| Formula | System | Theory | Remark | Bader atomic charge Q of the attacked aluminum centre [e] | Bader charge on the leaving O atom [e] | Bader charge on the attacking H atom of the molecule [e] | QTAIM charge of the transferred H atom [e] |
|---|---|---|---|---|---|---|---|
| glassy Al2SiO5 | reaction Al-O + H2 → Al-H + H-O of one molecule with one Al-O bond, for one 1.74 Å Al–O linkage taken as typical, its attacked Al having 4 bonds to O and its outgoing O bridging 3 Al at 100° and 129° to the linkage, computed at the transition state | r2SCAN+rVV10 | a learned potential made the glass; other bonds change too; the attacked bond doesn't fully break; a higher saddle may lie on the way | 2.49 | -1.56 | -0.69 | 0.57 |